Computed values

| Compound | Symmetry | Method | C44 [GPa] | C55 [GPa] | C66 [GPa] |
|---|---|---|---|---|---|
| Sc5Pt6In | Immm | r2SCAN | 54.9 | 26.5 | 44.0 |